Formula  System  Functional  Remark  Passivation reaction energy (negative if exothermic) exchanging atoms with trigonal Se and grey As (Fermi level at mid-gap of GaAs) [eV]
As dangling bond (backed by two Ga and one As) with Se in place of the As near the interface of Al2O3 on As-terminated GaAs(001)  interface 2: GaAs(001)/Al$_{2}$O$_{3}$, lower GaAs face, As termination, 1.2 Å into GaAs  HISS  one site in one model; not checked against measurements  -0.31